DFT results

H interstitial at SiO2/polar GaN interfaces, 4.8 Å into the GaN from interface 2, the N face, (000-1), of GaN against SiO2, bonded to 1 N at charge +1, bonded to 3 Ga at charge -1
functional: DFT-HSE06
remark: one site in one model; one charge is only metastable; this method missed its lab check
transition level above valence band of GaN (+1/0): 3.80 eV
transition level below conduction band of GaN (+1/0): -0.59 eV
transition level above valence band of amorphous SiO2 (+1/0): 4.87 eV
transition level below conduction band of amorphous SiO2 (+1/0): 2.60 eV

near-interface N vacancy in Al2O3/GaN(0001), 1.5 Å into the GaN from interface 1, the Ga face, (0001), of GaN against Al2O3
functional: HISS
remark: one site in one model; a metastable level in HSE06; the defect moves or rebonds away from this site; includes a wider rearrangement of the stack; the same calculation in HSE06 missed its lab check
transition level above valence band of GaN (+3/+2): 2.59 eV
transition level above valence band of GaN (+2/+1): 1.23 eV

near-interface Si dangling bond backed by three N, Si3N4 on the polar faces of GaN, 1.0 Å into the amorphous Si3N4 from interface 2, the N face, (000-1), of GaN against Si3N4
functional: TASK
remark: one site in one model; the same calculation in HSE06 missed its lab check
transition level above valence band of GaN (+1/0): 2.65 eV
transition level above valence band of GaN (0/-1): 3.09 eV

an N vacancy near the interface of pseudomorphic Al0.25Ga0.75N on GaN(0001), 1.0 Å into the Al0.25Ga0.75N from interface 1, the Ga face, (0001), of GaN against Al0.25Ga0.75N, at a site bonded to 4 Ga
functional: DFT-HSE06
remark: one site in one model; a metastable level; this method missed its lab check
transition level above valence band of GaN (+3/+2): 0.52 eV
transition level below conduction band of GaN (+3/+2): 2.70 eV
transition level above valence band of Al0.25Ga0.75N (+3/+2): 0.72 eV
transition level below conduction band of Al0.25Ga0.75N (+3/+2): 2.99 eV
transition level above valence band of GaN (+2/+1): 0.42 eV
transition level below conduction band of GaN (+2/+1): 2.79 eV